{"compound": "VInTl2F6", "space_group": "P-1", "method": "r2SCAN+U shifted to the HSE06 gap", "direct-transition absorption onset at α = 1 × 10⁴ cm⁻¹ [eV]": 4.05, "calculated offset of the absorption onset above the band gap [eV]": 0.74, "direct-transition absorption onset at α = 10 × 10⁴ cm⁻¹ [eV]": 5.14, "linear absorption coefficient (direct transitions, 589 nm) [per μm]": 0.00, "theoretical maximum power conversion efficiency of a 0.5 μm thick solar cell from direct absorption [%]": 0.4}
{"compound": "EuLi2SiO4", "space_group": "I-42m", "method": "r2SCAN shifted to the HSE06 gap", "direct-transition absorption onset at α = 1 × 10⁴ cm⁻¹ [eV]": 3.57, "calculated offset of the absorption onset above the band gap [eV]": 0.48, "direct-transition absorption onset at α = 10 × 10⁴ cm⁻¹ [eV]": 3.82, "linear absorption coefficient (direct transitions, 589 nm) [per μm]": 0.00, "theoretical maximum power conversion efficiency of a 0.5 μm thick solar cell from direct absorption [%]": 1.2}
{"compound": "C8H16O5Sn", "space_group": "C2/c", "method": "r2SCAN+rVV10 shifted to the HSE06 gap", "direct-transition absorption onset at α = 1 × 10⁴ cm⁻¹ [eV]": 4.85, "calculated offset of the absorption onset above the band gap [eV]": 0.09, "direct-transition absorption onset at α = 10 × 10⁴ cm⁻¹ [eV]": 5.30, "linear absorption coefficient (direct transitions, 589 nm) [per μm]": 0.00, "theoretical maximum power conversion efficiency of a 0.5 μm thick solar cell from direct absorption [%]": 0.0}
{"compound": "YPb2NaBr8", "space_group": "P2/m", "method": "r2SCAN+rVV10 shifted to the HSE06 gap", "direct-transition absorption onset at α = 1 × 10⁴ cm⁻¹ [eV]": 4.06, "calculated offset of the absorption onset above the band gap [eV]": 0.02, "direct-transition absorption onset at α = 10 × 10⁴ cm⁻¹ [eV]": 4.36, "linear absorption coefficient (direct transitions, 589 nm) [per μm]": 0.00, "theoretical maximum power conversion efficiency of a 0.5 μm thick solar cell from direct absorption [%]": 0.0}
{"compound": "VKSbI6", "space_group": "P312", "method": "r2SCAN+U+rVV10 shifted to the HSE06 gap", "direct-transition absorption onset at α = 1 × 10⁴ cm⁻¹ [eV]": 2.78, "calculated offset of the absorption onset above the band gap [eV]": 0.12, "direct-transition absorption onset at α = 10 × 10⁴ cm⁻¹ [eV]": 2.94, "linear absorption coefficient (direct transitions, 589 nm) [per μm]": 0.00, "theoretical maximum power conversion efficiency of a 0.5 μm thick solar cell from direct absorption [%]": 7.0}
{"compound": "Hf2BaLiF11", "space_group": "I4/m", "method": "r2SCAN shifted to the HSE06 gap", "direct-transition absorption onset at α = 1 × 10⁴ cm⁻¹ [eV]": 9.16, "calculated offset of the absorption onset above the band gap [eV]": 0.11, "direct-transition absorption onset at α = 10 × 10⁴ cm⁻¹ [eV]": 9.43, "linear absorption coefficient (direct transitions, 589 nm) [per μm]": 0.00, "theoretical maximum power conversion efficiency of a 0.5 μm thick solar cell from direct absorption [%]": 0.0}
{"compound": "K2U3O14Te2", "space_group": "P-1", "method": "r2SCAN shifted to the HSE06 gap", "direct-transition absorption onset at α = 1 × 10⁴ cm⁻¹ [eV]": 4.12, "calculated offset of the absorption onset above the band gap [eV]": 0.25, "direct-transition absorption onset at α = 10 × 10⁴ cm⁻¹ [eV]": 4.46, "linear absorption coefficient (direct transitions, 589 nm) [per μm]": 0.00, "theoretical maximum power conversion efficiency of a 0.5 μm thick solar cell from direct absorption [%]": 0.0}
{"compound": "SnLa2F8", "space_group": "C2/m", "method": "r2SCAN shifted to the HSE06 gap", "direct-transition absorption onset at α = 1 × 10⁴ cm⁻¹ [eV]": 5.81, "calculated offset of the absorption onset above the band gap [eV]": 0.21, "direct-transition absorption onset at α = 10 × 10⁴ cm⁻¹ [eV]": 5.83, "linear absorption coefficient (direct transitions, 589 nm) [per μm]": 0.00, "theoretical maximum power conversion efficiency of a 0.5 μm thick solar cell from direct absorption [%]": 0.0}
{"compound": "MgGdB5O10", "space_group": "P2_1/c", "method": "r2SCAN shifted to the HSE06 gap", "direct-transition absorption onset at α = 1 × 10⁴ cm⁻¹ [eV]": 7.84, "calculated offset of the absorption onset above the band gap [eV]": 0.05, "direct-transition absorption onset at α = 10 × 10⁴ cm⁻¹ [eV]": 9.97, "linear absorption coefficient (direct transitions, 589 nm) [per μm]": 0.00, "theoretical maximum power conversion efficiency of a 0.5 μm thick solar cell from direct absorption [%]": 0.0}
{"compound": "C12H18BrNO3", "space_group": "P2_1", "method": "r2SCAN+rVV10 shifted to the HSE06 gap", "direct-transition absorption onset at α = 1 × 10⁴ cm⁻¹ [eV]": 4.65, "calculated offset of the absorption onset above the band gap [eV]": 0.22, "direct-transition absorption onset at α = 10 × 10⁴ cm⁻¹ [eV]": 4.65, "linear absorption coefficient (direct transitions, 589 nm) [per μm]": 0.00, "theoretical maximum power conversion efficiency of a 0.5 μm thick solar cell from direct absorption [%]": 0.0}
{"compound": "zinc orthotellurate (Zn3TeO6)", "space_group": "R-3", "method": "r2SCAN shifted to the HSE06 gap", "direct-transition absorption onset at α = 1 × 10⁴ cm⁻¹ [eV]": 4.17, "calculated offset of the absorption onset above the band gap [eV]": 0.84, "direct-transition absorption onset at α = 10 × 10⁴ cm⁻¹ [eV]": 4.86, "linear absorption coefficient (direct transitions, 589 nm) [per μm]": 0.00, "theoretical maximum power conversion efficiency of a 0.5 μm thick solar cell from direct absorption [%]": 0.1}
{"compound": "Tb2SmK3O6", "space_group": "C2/m", "method": "r2SCAN shifted to the HSE06 gap", "remark": "4f levels left out", "direct-transition absorption onset at α = 1 × 10⁴ cm⁻¹ [eV]": 5.55, "calculated offset of the absorption onset above the band gap [eV]": 0.16, "direct-transition absorption onset at α = 10 × 10⁴ cm⁻¹ [eV]": 5.72, "linear absorption coefficient (direct transitions, 589 nm) [per μm]": 0.00, "theoretical maximum power conversion efficiency of a 0.5 μm thick solar cell from direct absorption [%]": 0.0}
{"compound": "MnSO3·3H2O", "space_group": "P21/c", "method": "r2SCAN+U+rVV10 shifted to the HSE06 gap", "direct-transition absorption onset at α = 1 × 10⁴ cm⁻¹ [eV]": 6.30, "calculated offset of the absorption onset above the band gap [eV]": 0.08, "direct-transition absorption onset at α = 10 × 10⁴ cm⁻¹ [eV]": 6.95, "linear absorption coefficient (direct transitions, 589 nm) [per μm]": 0.00, "theoretical maximum power conversion efficiency of a 0.5 μm thick solar cell from direct absorption [%]": 0.0}
{"compound": "Na8Si7O18", "space_group": "R-3m", "method": "r2SCAN shifted to the HSE06 gap", "direct-transition absorption onset at α = 1 × 10⁴ cm⁻¹ [eV]": 6.71, "calculated offset of the absorption onset above the band gap [eV]": 0.21, "direct-transition absorption onset at α = 10 × 10⁴ cm⁻¹ [eV]": 8.20, "linear absorption coefficient (direct transitions, 589 nm) [per μm]": 0.00, "theoretical maximum power conversion efficiency of a 0.5 μm thick solar cell from direct absorption [%]": 0.0}
{"compound": "PbNaK2F8", "space_group": "P2/m", "method": "r2SCAN shifted to the HSE06 gap", "direct-transition absorption onset at α = 1 × 10⁴ cm⁻¹ [eV]": 4.17, "calculated offset of the absorption onset above the band gap [eV]": 0.10, "direct-transition absorption onset at α = 10 × 10⁴ cm⁻¹ [eV]": 5.46, "linear absorption coefficient (direct transitions, 589 nm) [per μm]": 0.00, "theoretical maximum power conversion efficiency of a 0.5 μm thick solar cell from direct absorption [%]": 0.0}
{"compound": "iron(II) sulfite (FeSO3)", "space_group": "R-3", "method": "r2SCAN+U shifted to the HSE06 gap", "direct-transition absorption onset at α = 1 × 10⁴ cm⁻¹ [eV]": 4.11, "calculated offset of the absorption onset above the band gap [eV]": 0.05, "direct-transition absorption onset at α = 10 × 10⁴ cm⁻¹ [eV]": 5.62, "linear absorption coefficient (direct transitions, 589 nm) [per μm]": 0.00, "theoretical maximum power conversion efficiency of a 0.5 μm thick solar cell from direct absorption [%]": 0.0}
{"compound": "Be2BO3I", "space_group": "R-3c", "method": "r2SCAN shifted to the HSE06 gap+SOC", "direct-transition absorption onset at α = 1 × 10⁴ cm⁻¹ [eV]": 4.78, "calculated offset of the absorption onset above the band gap [eV]": 0.16, "direct-transition absorption onset at α = 10 × 10⁴ cm⁻¹ [eV]": 5.58, "linear absorption coefficient (direct transitions, 589 nm) [per μm]": 0.00, "theoretical maximum power conversion efficiency of a 0.5 μm thick solar cell from direct absorption [%]": 0.0}
{"compound": "NaSCN·2H2O", "space_group": "P-1", "method": "r2SCAN+rVV10 shifted to the HSE06 gap", "direct-transition absorption onset at α = 1 × 10⁴ cm⁻¹ [eV]": 5.81, "calculated offset of the absorption onset above the band gap [eV]": 0.17, "direct-transition absorption onset at α = 10 × 10⁴ cm⁻¹ [eV]": 5.94, "linear absorption coefficient (direct transitions, 589 nm) [per μm]": 0.00, "theoretical maximum power conversion efficiency of a 0.5 μm thick solar cell from direct absorption [%]": 0.0}
{"compound": "YGeF7", "space_group": "P2_1/c", "method": "r2SCAN shifted to the HSE06 gap", "direct-transition absorption onset at α = 1 × 10⁴ cm⁻¹ [eV]": 8.81, "calculated offset of the absorption onset above the band gap [eV]": 0.10, "direct-transition absorption onset at α = 10 × 10⁴ cm⁻¹ [eV]": 9.45, "linear absorption coefficient (direct transitions, 589 nm) [per μm]": 0.00, "theoretical maximum power conversion efficiency of a 0.5 μm thick solar cell from direct absorption [%]": 0.0}
{"compound": "KZnMnBr5", "space_group": "C2/c", "method": "r2SCAN+U+rVV10 shifted to the HSE06 gap", "direct-transition absorption onset at α = 1 × 10⁴ cm⁻¹ [eV]": 4.73, "calculated offset of the absorption onset above the band gap [eV]": 0.41, "direct-transition absorption onset at α = 10 × 10⁴ cm⁻¹ [eV]": 5.02, "linear absorption coefficient (direct transitions, 589 nm) [per μm]": 0.00, "theoretical maximum power conversion efficiency of a 0.5 μm thick solar cell from direct absorption [%]": 0.0}
{"compound": "Ra2HIO6", "space_group": "Cm", "method": "r2SCAN shifted to the HSE06 gap", "direct-transition absorption onset at α = 1 × 10⁴ cm⁻¹ [eV]": 4.80, "calculated offset of the absorption onset above the band gap [eV]": 0.70, "direct-transition absorption onset at α = 10 × 10⁴ cm⁻¹ [eV]": 5.40, "linear absorption coefficient (direct transitions, 589 nm) [per μm]": 0.00, "theoretical maximum power conversion efficiency of a 0.5 μm thick solar cell from direct absorption [%]": 0.0}
{"compound": "Ca2Rb2CsCl7", "space_group": "I4/mmm", "method": "r2SCAN+rVV10 shifted to the HSE06 gap", "direct-transition absorption onset at α = 1 × 10⁴ cm⁻¹ [eV]": 6.62, "calculated offset of the absorption onset above the band gap [eV]": 0.18, "direct-transition absorption onset at α = 10 × 10⁴ cm⁻¹ [eV]": 7.24, "linear absorption coefficient (direct transitions, 589 nm) [per μm]": 0.00, "theoretical maximum power conversion efficiency of a 0.5 μm thick solar cell from direct absorption [%]": 0.0}
{"compound": "orthorhombic langbeinite-type K2Cd2S3O12", "method": "r2SCAN shifted to the HSE06 gap", "direct-transition absorption onset at α = 1 × 10⁴ cm⁻¹ [eV]": 6.69, "calculated offset of the absorption onset above the band gap [eV]": 0.78, "direct-transition absorption onset at α = 10 × 10⁴ cm⁻¹ [eV]": 7.54, "linear absorption coefficient (direct transitions, 589 nm) [per μm]": 0.00, "theoretical maximum power conversion efficiency of a 0.5 μm thick solar cell from direct absorption [%]": 0.0}
{"compound": "C18H10N2S2", "space_group": "Pmn21", "method": "r2SCAN+rVV10 shifted to the HSE06 gap", "direct-transition absorption onset at α = 1 × 10⁴ cm⁻¹ [eV]": 3.13, "calculated offset of the absorption onset above the band gap [eV]": 0.08, "direct-transition absorption onset at α = 10 × 10⁴ cm⁻¹ [eV]": 3.39, "linear absorption coefficient (direct transitions, 589 nm) [per μm]": 0.00, "theoretical maximum power conversion efficiency of a 0.5 μm thick solar cell from direct absorption [%]": 3.0}
{"compound": "RbAgCrO4", "space_group": "P31c", "method": "r2SCAN shifted to the HSE06 gap", "direct-transition absorption onset at α = 1 × 10⁴ cm⁻¹ [eV]": 3.58, "calculated offset of the absorption onset above the band gap [eV]": 0.00, "direct-transition absorption onset at α = 10 × 10⁴ cm⁻¹ [eV]": 3.58, "linear absorption coefficient (direct transitions, 589 nm) [per μm]": 0.00, "theoretical maximum power conversion efficiency of a 0.5 μm thick solar cell from direct absorption [%]": 1.0}
{"compound": "Sr10(PO4)6S", "space_group": "P-3", "method": "r2SCAN shifted to the HSE06 gap", "direct-transition absorption onset at α = 1 × 10⁴ cm⁻¹ [eV]": 5.32, "calculated offset of the absorption onset above the band gap [eV]": 0.61, "direct-transition absorption onset at α = 10 × 10⁴ cm⁻¹ [eV]": 5.45, "linear absorption coefficient (direct transitions, 589 nm) [per μm]": 0.00, "theoretical maximum power conversion efficiency of a 0.5 μm thick solar cell from direct absorption [%]": 0.0}
{"compound": "PbNpO8Te2", "space_group": "C2/m", "method": "r2SCAN+rVV10 shifted to the HSE06 gap", "direct-transition absorption onset at α = 1 × 10⁴ cm⁻¹ [eV]": 3.58, "calculated offset of the absorption onset above the band gap [eV]": 0.56, "direct-transition absorption onset at α = 10 × 10⁴ cm⁻¹ [eV]": 4.49, "linear absorption coefficient (direct transitions, 589 nm) [per μm]": 0.00, "theoretical maximum power conversion efficiency of a 0.5 μm thick solar cell from direct absorption [%]": 1.0}
{"compound": "K2NiRhF6", "space_group": "I4/mmm", "method": "r2SCAN+U shifted to the HSE06 gap", "direct-transition absorption onset at α = 1 × 10⁴ cm⁻¹ [eV]": 3.14, "calculated offset of the absorption onset above the band gap [eV]": 0.25, "direct-transition absorption onset at α = 10 × 10⁴ cm⁻¹ [eV]": 5.03, "linear absorption coefficient (direct transitions, 589 nm) [per μm]": 0.00, "theoretical maximum power conversion efficiency of a 0.5 μm thick solar cell from direct absorption [%]": 2.8}
{"compound": "C3HI2NS", "space_group": "P2_1/c", "method": "r2SCAN+rVV10 shifted to the HSE06 gap", "direct-transition absorption onset at α = 1 × 10⁴ cm⁻¹ [eV]": 3.95, "calculated offset of the absorption onset above the band gap [eV]": 0.13, "direct-transition absorption onset at α = 10 × 10⁴ cm⁻¹ [eV]": 4.11, "linear absorption coefficient (direct transitions, 589 nm) [per μm]": 0.00, "theoretical maximum power conversion efficiency of a 0.5 μm thick solar cell from direct absorption [%]": 0.0}
{"compound": "ScCuNaCl5", "space_group": "C2/c", "method": "r2SCAN shifted to the HSE06 gap", "direct-transition absorption onset at α = 1 × 10⁴ cm⁻¹ [eV]": 3.29, "calculated offset of the absorption onset above the band gap [eV]": 0.13, "direct-transition absorption onset at α = 10 × 10⁴ cm⁻¹ [eV]": 3.46, "linear absorption coefficient (direct transitions, 589 nm) [per μm]": 0.00, "theoretical maximum power conversion efficiency of a 0.5 μm thick solar cell from direct absorption [%]": 2.5}
{"compound": "U2ScK3O9", "space_group": "P-3m1", "method": "r2SCAN shifted to the HSE06 gap+SOC", "direct-transition absorption onset at α = 1 × 10⁴ cm⁻¹ [eV]": 3.49, "calculated offset of the absorption onset above the band gap [eV]": 0.13, "direct-transition absorption onset at α = 10 × 10⁴ cm⁻¹ [eV]": 4.34, "linear absorption coefficient (direct transitions, 589 nm) [per μm]": 0.00, "theoretical maximum power conversion efficiency of a 0.5 μm thick solar cell from direct absorption [%]": 1.2}
{"compound": "C16H15NO8", "space_group": "P-1", "method": "r2SCAN+rVV10 shifted to the HSE06 gap", "direct-transition absorption onset at α = 1 × 10⁴ cm⁻¹ [eV]": 3.32, "calculated offset of the absorption onset above the band gap [eV]": 0.18, "direct-transition absorption onset at α = 10 × 10⁴ cm⁻¹ [eV]": 4.37, "linear absorption coefficient (direct transitions, 589 nm) [per μm]": 0.00, "theoretical maximum power conversion efficiency of a 0.5 μm thick solar cell from direct absorption [%]": 1.5}